Task: estimate the a mean-field microkinetic model on r2SCAN+rVV10//rev-vdW-DF2 (worse than guessing on published processes) result for thermal ALD of Ni2Si on Ni-terminated δ-Ni2Si(100) (axes b < a < c) from Ni(Me-amd)2, then Si2H6 (doses: 10 Pa for 2 s then 100 Pa for 10 s, with 5 s purges, Me-amd: N,N'-dimethylacetamidinate) (remark: this model missed its lab check; growth from the precursor alone may be false; the precursor already loosens a ligand as it lands; the model has no sink for the precursor's carbon, so any that stays limits growth; saturation is unsure, as dense layers rebuild the surface; unlimited, CVD-like growth from an endless supply of gas, off the film's composition, with solid Si3N4 favoured; not yet steady).
Answer: net Ni loading per cycle at T = 100 °C 15 atoms/nm² and net Si loading per cycle at T = 100 °C 15 atoms/nm²

Q: What does a mean-field microkinetic model on rev-vdW-DF2 (worse than guessing on published processes) give for thermal ALD of NiSi2 on Si-terminated NiSi2(111) from Ni(Me-amd)2, then SiH4 (doses: 10 Pa for 2 s then 100 Pa for 10 s, with 5 s purges, Me-amd: N,N'-dimethylacetamidinate) (remark: this model missed its lab check; growth from the precursor alone may be false; the precursor already loosens a ligand as it lands; the model has no sink for the precursor's carbon, so any that stays limits growth; saturation is unsure, as dense layers rebuild the surface; no growth of NiSi2, with solid C favoured; that may be false, as this functional puts deposition too far uphill; not yet steady)?
A: The net Ni loading per cycle at T = 200 °C is 0.094 atoms/nm² and the net Si loading per cycle at T = 200 °C is 0.047 atoms/nm².

Task: estimate the a mean-field microkinetic model on r2SCAN+rVV10//rev-vdW-DF2 (worse than guessing on published processes) result for thermal ALD of NiSi on Ni/Si-terminated NiSi(111) from Ni(iPr-dad)2, then SiHCl3, then H2 (doses: 10 Pa for 2 s then 100 Pa for 10 s then 100 Pa for 10 s, with 5 s purges, iPr-dad: 1,4-diisopropyl-1,4-diazabutadiene) (remark: this model missed its lab check; growth from the precursor alone may be false; the model has no sink for the precursor's carbon, so any that stays limits growth; some by-products' volatility is assumed; no growth of NiSi, with solid Si3N4 favoured; that may be false, as this functional puts deposition too far uphill).
Answer: net Ni loading per cycle at T = 200 °C 0.00 atoms/nm² and net Si loading per cycle at T = 200 °C 0.00 atoms/nm²